First-principles data

Formula	Space group	System	Method	Remark	Substitutional energy [eV]
AgCuCdSiS4	I-4	Sb substituting for Cd, 1 in 4	MACE-MPA-0+D3(BJ) (machine-learned potential)	-	1.85
ZrGa2-type TiAl$_2$	-	Ru$_{Ti}$ defect, 1 in 12	PET-MAD-S 1.6 (machine-learned potential)	-	0.32
tetragonal Sc$_9$ZrAl$_2$	P4/mmm	Ge$_{Al}$ defect, 1 in 4	HSE	-	-0.48
monoclinic CaMoSiO$_5$	C2/c	Al$_{Si}$ defect, 1 in 4	r2SCAN+D3(BJ)-ATM	doubtful: it includes the strain energy of another functional's geometry	-0.12
monoclinic BaAu$_{12}$	C2/m	In$_{Au}$ defect (site 2 of 3), 1 in 24	PET-MAD-S 1.6 (machine-learned potential)	-	-0.42
hexagonal Ta$_4$ZnC$_2$P	P$\bar{6}$m2	In$_{Zn}$ defect, 1 in 4	PET-OMat-S (machine-learned potential)	-	-0.20
Pd2AuGa2	P4/mbm	Cd substituting for Au, 1 in 6	SevenNet-l3i5 (machine-learned potential)	-	-0.18
tetragonal GeTe$_2$ (germanium ditelluride)	I$\bar{4}$	Al$_{Ge}$ defect, 1 in 10	LDA	doubtful: it includes the strain energy of another functional's geometry	-1.17
orthorhombic MgB$_4$ (magnesium tetraboride)	Pnma	Fe$_{B}$ defect (6-fold site), 1 in 32	GGA-PBEsol	-	2.58
BaPdAg2Ga4	R-3m	Li substituting for Pd, 1 in 4	optB88-vdW	doubtful: it includes the strain energy of another functional's geometry	0.31
rhombohedral CoAuSn$_6$	R$\bar{3}$	Pt$_{Au}$ defect, 1 in 4	r2SCAN+SOC	doubtful: it includes the strain energy of another functional's geometry	-0.44
In7PAs6	P1	Sb substituting for As (site 2 of 6), 1 in 12	MACE-MPA-0+D3(BJ) (machine-learned potential)	-	0.42
TiV5Sn2	P-4m2	Ge substituting for Sn, 1 in 8	GGA-PBEsol	-	-0.95
tetragonal HfAsP	P4/nmm	Sc$_{Hf}$ defect, 1 in 8	optB88-vdW	doubtful: it includes the strain energy of another functional's geometry	-0.02
rhombohedral Ca$_2$Rh$_3$Pt	R$\bar{3}$m	Sr$_{Ca}$ defect, 1 in 8	r²SCAN	-	0.51
Ga4NP2As	Cm	Te substituting for P (site 2 of 4), 1 in 12	r2SCAN+SOC	doubtful: it includes the strain energy of another functional's geometry	1.64